DFT results

otherwise H-covered Si(001)-2×1, band of the symmetric Si-H stretch of SiH3 bonded to Si (one mode per cell) at the reacting site after the step Si2H6(g) → Si2H5* + H* (at the two atoms of one dimer (bare Si and bare Si)), 2.4 nm² cell / PBEsol (remark: the product may have lower forms) / harmonic frequency: 2120 cm^-1